[SevenNet-0 (machine-learned potential)] Nb₃W₃C₂N₄ [Cm], +1.5% biaxial strain in the (001) plane: strain energy per atom = 3.845 meV atom⁻¹, mean in-plane normal stress in the tension-positive convention = 3.812 GPa
[PBE+D3(BJ)] Hg₂Ga₂Se₃Te [P3m1]: DOS within ~0.2 eV of E_F = 0.275 states/eV per atom
[r²SCAN] wurtzite boron nitride, +1.5% uniaxial strain along [0001], other dimensions held: strain energy per atom = 4.077 meV atom⁻¹, tension-positive uniaxial stress = 15.03 GPa
[SevenNet-0 (machine-learned potential)] Pb₂SnS₃ [P-3m1]: G_Hill = 21.39 GPa, Hill Young's modulus E_H = 56.19 GPa, second-order elastic constant C11 = 78.64 GPa, second-order elastic constant C12 = 32.31 GPa, second-order elastic constant C13 = 41.45 GPa, second-order elastic constant C33 = 64.96 GPa